DFT results

## In3GaPAs3 (#1), antimony dopant on an arsenic site (next to 4 In), substituted fraction x = 1/12
WC results
remark: doubtful: it includes the strain energy of another functional's geometry
ΔE_sub: 0.53 eV

## Hf3ZrNi4Au2 (Amm2)
r2SCAN results
mass density: 13.14 g/cm3
mean NN distance: 2.560 Å
a: 3.281 Å
lattice constant b: 9.829 Å
c-axis length: 9.841 Å
Hf–neighbour distance averaged over the 6 closest atoms: 2.630 Å